First-principles data

TiMnRhGe (F-43m) (-1.6% biaxial strain in the (001) plane) was studied in PBEsol (remark: doubtful: the gap is so narrow that the bands may be crossed or inverted), where its calculated lowest direct band-gap energy E_dir equals 0.078 eV.